AlBr2 + I⁻ channel of DEA to gaseous AlBr2I
functional: ωB97M-V//ωB97X-D3(BJ)
remark: not checked against measurements
Eth (thermochemical, 0 K): 0.44 eV